{"compound": "hexagonal La₂O₃(0001) surface, bare to begin with, after 0.8 O per nm² were each replaced by 2 Br", "system": "reaction O(surface) + 2 HBr(g) → 2 Br(surface) + H2O(g), 1.20 nm² surface cell", "method": "RPBE//r2SCAN+rVV10", "remark": "not checked against measurements", "mean reaction energy (from zero up to this coverage) [eV]": -1.82}
{"compound": "initially bare Cu(100), after adsorbing 7.9 S per nm²", "system": "reaction H2S(g) → S(surface) + H2(g), 1.01 nm² cell", "method": "RPBE//r2SCAN+rVV10", "remark": "r2SCAN+rVV10 missed its lab check", "mean reaction energy (from zero up to this coverage) [eV]": -0.66}
{"compound": "initially bare cubic TaN(100), after replacing 10.4 N per nm² by 2 O each", "system": "reaction N(surface) + 2 H2O(g) → 2 O(surface) + NH3(g) + 1/2 H2(g), 0.77 nm² cell", "method": "rev-vdW-DF2//r2SCAN+rVV10", "remark": "not checked against measurements; a rebuilt layer, which a real surface needn't reach; r2SCAN+rVV10's magnetism here may be an artefact; the slab may be too thin; the starting surface has a lower form", "mean reaction energy (from zero up to this coverage) [eV]": -2.37, "mean reaction energy (from 7.8 per nm² up to this coverage) [eV]": -1.92}
{"compound": "asymmetric-dimer Si₀.₅Ge₀.₅(100)-p(2×2) dosed from the pristine state to 13.1 adsorbed O per nm²", "system": "reaction O(g) → O(surface), 1.23 nm² surface cell", "method": "rev-vdW-DF2//r2SCAN+rVV10", "remark": "r2SCAN+rVV10 missed its lab check on metals; a rebuilt layer, which a real surface needn't reach; one random arrangement of the alloy", "mean reaction energy (from zero up to this coverage) [eV]": -7.08}